Calculated properties

We ran r²SCAN on an Ag atom occupying a Sr lattice site in SnSrO3 in R-3c (Ag doping level: 12.5%) and found that its calculated largest energy gap near the Fermi level is 2.356 eV and its calculated ε(lowest unoccupied) − ε(highest occupied) is 0.000 eV. Experimentally, undoped SnSrO3 (perovskite, Pnma) has an optical gap of 4.06 eV.
We ran rVV10 on Pt4S4Se3Te in P3m1 and found that its average DOS within approximately ±0.4 eV of the Fermi level is 0.256 states/eV per atom.
When a neutral missing Ba atom in Sn2BaF5I in Pmma (36-atom simulation cell) is calculated with GGA-PBEsol (remark: doubtful: the moment doesn't fit the electron count, so bands are partly filled on this k-mesh), the net magnetic moment of the simulation cell (spin only) is 1.325 μ_B and the largest single-site spin moment (m_max) is 0.227 μ_B.
When a neutral missing Mg atom (next to 3 Ge, 1 Ir, 4 Mg and 3 Pd) in PdIrMg4Ge2 in P-6m2 (relative to the pure elements, supercell of 32 atoms) is calculated with SevenNet-l3i5 (machine-learned potential), the defect formation enthalpy ΔHf is -0.11 eV.
We ran DFT-LDA on the (001) surface of Pd2B in Pnnm (7.8 Å film) and found that its average DOS within approximately ±0.2 eV of the Fermi level is 0.434 states/eV per atom.
When a Mg atom occupying an In lattice site in InPt2ScSr in I-4m2 (1 out of 5) is calculated with HSE, the average DOS within approximately ±0.4 eV of the Fermi level is 0.481 states/eV per atom.
We ran HSE on a (001)-oriented surface of BiScO4 in P2/c (film thickness 10.6 Å) and found that its calculated minimum direct band gap is 2.221 eV.
We ran rVV10 on Sc2CF2 in P-3m1 and found that its compression modulus is 81 GPa.
When a (100)-oriented surface of Ni5Pd4Fe4 in I4/m (film thickness 14.0 Å) is calculated with r²SCAN, the net spin moment is 1.34 μB/atom.
We ran GGA-PBEsol on GeSi5 in P21/m and found that its volume per atom is 20.4 Å3/atom.
We ran HSE on a (10-11)-oriented surface of HfMgO3 in R-3 (film thickness 13.1 Å) and found that its mean nearest-neighbour distance is 1.987 Å, its vertical distance between the film's topmost and bottommost nuclei is 12.32 Å and its min. internuclear distance is 1.883 Å.
We ran r²SCAN on ScLuO3 in Pnma and found that its calculated Eg is 5.18 eV.